{"formula": "CaSnBi2O8", "sg": "Immm", "xc": "r²SCAN", "formation enthalpy [eV/atom]": -1.5}
{"formula": "Sc2TiO", "sg": "P63/mmc", "xc": "WC", "density of states N(E) averaged over approximately E_F ± 0.2 eV [states/eV per atom]": 0.892}